MgZnSe₂ (R3̄m), +2.25% shear strain between [11-20] and [0001] / PBEsol (remark: doubtful: the gap is so narrow that the bands may be inverted) / me*: 0.27 m_e
ScAlN₂ (R3m), -0.8% uniaxial strain along [1-100] / PBEsol (remark: doubtful) / me*: 1.78 m_e
cubic BAs, +2.4% biaxial strain in the (111) plane, other dimensions held / PBEsol / me*: 0.31 m_e
In₂AlN₃ (Imm2) / r²SCAN+D4 / me*: 0.13 m_e
BaMg₂BiAs (C2/m) / LDA / me*: 0.34 m_e
MgHgS₂ (P4̄m2) / GLLB-SC / me*: 0.21 m_e
rutile SnO₂ / GLLB-SC / me*: 0.25 m_e; vs observed: electron mass = 0.24 m_e (rutile)
zincite (ZnO) / PBEsol / me*: 0.13 m_e; vs observed: electron mass = 0.28 m_e (wurtzite, isotropic)
B2NP (I-42d), +1.5% biaxial strain in the (110) plane, other dimensions held / GLLB-SC (remark: doubtful) / me*: 0.36 m_e
GeSiC₂ (P4̄m2) / PBEsol / me*: 0.30 m_e
rock-salt RbI / PBEsol / me*: 0.33 m_e; vs observed: electron mass = 0.72 m_e (polaron mass, cyclotron resonance)
CuAu-ordered GaAlAs2 (P-4m2) / BLYP / me*: 0.08 m_e